Computed values

NiCo2As2Cl2 (Cm, No. 8), +2.25% shear, axes [010] and [001] by DFT (PBE) -> electronic DOS in a window of about ±0.4 eV centered on the Fermi energy 0.681 states/eV per atom, energy relative to the unstrained structure 0.778 meV per atom, shear component of the stress tensor 0.636 GPa
ordered W0.5Mo0.5S3 (P4mm, No. 99) by DFT (PBEsol) -> E_form -0.07 eV atom⁻¹